Simulation summary

Compound & Space group & Functional & Formation energy [eV/atom] \\
\hline
ScPt₄Au & F4̄3m, No. 216 & HSE06 hybrid DFT & -0.69 \\